Calculated properties

HSE06@PBE gives a (11-20) slab of MgO2Zn (around 8 Å thick, {110} surface in the parent cubic setting) a conduction band minimum below the vacuum level of 3.29 eV.
PBE+D3(BJ) predicts that SnTaTe4 [P2/m, no. 10] has a density of states N(E) averaged over approximately EF ± 0.2 eV of 0.424 states/eV per atom.
PET-MAD-S 1.6 (machine-learned potential) gives Mg3SSeTe [Imm2] a volume per atom of 27.3 Å^3/atom.
PBE gives the (11-20) surface plane of NiPt [R-3m, no. 166] (t_film = 8.1 Å) a γ_surf of 2.01 J m⁻².
PBE+D3(BJ) gives a two-dimensional (2D) nanosheet of HfS2Se2Ta [Pm, no. 6] (number of layers: 1) a density of states N(E) averaged over approximately EF ± 0.2 eV of 0.353 states/eV per atom.
RPBE predicts that a neutral Pd monovacancy (V_Pd) (next to 4 S) in PdSSe [P2_1/c, no. 14] (24-atom cell, μi = μi(pure element)) (remark: doubtful: it includes the strain energy of another functional's geometry) has a defect formation enthalpy ΔHf of 0.92 eV.
LDA predicts that a neutral Nb vacancy in TaNbC [P2/m] (24-atom cell, from the pure elements) has a defect formation enthalpy ΔHf of 5.21 eV.
PBE predicts that a neutral vanadium monovacancy (v_V) (next to 2 C and 3 O) in Al3C4O4V3 [Pm, no. 6] (28-atom cell, μi = μi(pure element)) has a defect formation enthalpy ΔHf of 0.62 eV.
PBE gives the (110) surface plane of Cu2TiZr [P4/mmm, no. 123] (t_film = 8.9 Å) a density of states N(E) averaged over approximately EF ± 0.2 eV of 1.171 states/eV per atom, a degree of spin polarisation around EF of 3.85 % and a maximum spin magnetic moment on a single atom of 0.245 μB.
PBE gives In on the Al site (In_Al) in AlGa3Sb4 [P-43m, no. 215] (on 1 of 4 sublattice sites) (remark: doubtful) a substitution energy E_sub of 0.15 eV.
MACE-MPA-0 (machine-learned potential) predicts that Cd on the Ga site (Cd_Ga) in Al3As2GaPSb [Pm, no. 6] (on 1 of 4 sublattice sites) has a substitution energy E_sub of 0.84 eV.
PBE+D3(BJ) gives the (100) surface plane of I2K4O [I4/mmm, no. 139] (t_film = 13.4 Å) an ionization potential of 2.53 eV.
PBE predicts that the neutral Cl self-interstitial (Cl_i) in ClLi [Immm, no. 71] (Cl-rich chemical potentials, 32 atoms per supercell, biaxial ε∥ = +1.6% in (110)) (remark: doubtful: it includes the strain energy of another functional's geometry) has a defect formation enthalpy ΔHf of 2.75 eV.
PET-OMat-S (machine-learned potential) gives Al2NiPt [P2_1, no. 4] a ΔHf of -0.84 eV per atom.
LDA gives the (010) surface plane of GeP2Si [Cm, no. 8] (t_film = 6.9 Å) a conduction band minimum below the vacuum level of 4.78 eV.
PW91 predicts that the (111) surface plane of vacancy-ordered double perovskite Br6Rb2Sn [Fm-3m, no. 225] (t_film = 18.4 Å) has an ionization potential of 6.24 eV.
As measured, O2Si (amorphous) has an electron affinity of 0.9 eV (298 K). PBEsol gives the (0001) surface plane of alpha-quartz O2Si [P3_121, no. 152] (t_film = 9.1 Å) a conduction band minimum below the vacuum level of 4.69 eV.
PBE gives GeO4Si [P6_3, no. 173] (remark: doubtful) an avg. distance from Ge to its 4 NNs of 1.761 Å.
r2SCAN gives CN2Ti2Zr [I4mm, no. 107] a ΔHf of -1.66 eV per atom.
PBE gives B3CDyLaRu6 [P-6m2, no. 187] a magnetic moment per atom of 0.41 Bohr magnetons per atom.
PBEsol gives the (0001) surface plane of Ru (t_film = 12.9 Å) (remark: doubtful: it includes the strain energy of another functional's geometry) a γ_surf of 3.02 J m⁻².
PBEsol gives the (010) surface of HfNb2CN2 [Imm2] (6.6 Å film) a density of states N(E) averaged over approximately EF ± 0.2 eV of 0.273 states/eV per atom.
PBEsol predicts that the neutral Ba self-interstitial (Ba_i) in As9Ba7Ga4 [Pmmn, no. 59] (40-atom supercell) has a density of states N(E) averaged over approximately EF ± 0.4 eV of 0.153 states/eV per atom.
r2SCAN gives the (10-10) surface plane of CMo3P2 [R32, no. 155] (t_film = 4.7 Å) a computed band-gap energy of 0.00 eV.
PBE predicts that a sheet of Pb2TeSe has a ΔHf of -0.39 eV per atom.
Experiment gives F3Fe (R-3c) a = 5.205, c = 13.321 Å (VF3 type). r2SCAN gives rhombohedral F3Fe [R-3c, no. 167] (remark: not the ground state) a length of lattice vector a of 5.020 Å and a lattice parameter c of 13.46 Å.
AM05 gives a (111) film of Ni (about 14 Å thick) a magnetic moment per atom of 0.65 Bohr magnetons per atom.
PBEsol gives the (010) surface plane of MnP-type GePd (t_film = 5.3 Å) a density of states N(E) averaged over approximately EF ± 0.4 eV of 0.447 states/eV per atom.
PBE predicts that GeS2Sn [Cm, no. 8] has a computed band-gap energy of 0.27 eV.
Experimentally, Si2Ta (P6422) has a = 4.77, c = 6.55 Å (C40) and a density of 9.1 g/cm³ (C40). PBEsol predicts that C40 Si2Ta has a length of lattice vector a of 4.765 Å, a lattice parameter c of 6.555 Å, a calculated density of 9.166 g cm⁻³, an average nearest-neighbor distance of 2.566 Å and a minimum interatomic distance of 2.550 Å.
PET-OMat-S+D3(BJ) (machine-learned potential) gives Sn substituting for In in ScInSi2O7 [C2] (1 in 4) a substitution energy E_sub of 0.93 eV.
GFN1-xTB (tight binding) predicts that CSi7 [R3, no. 146] has a density of states N(E) averaged over approximately EF ± 0.4 eV of 0.218 states/eV per atom.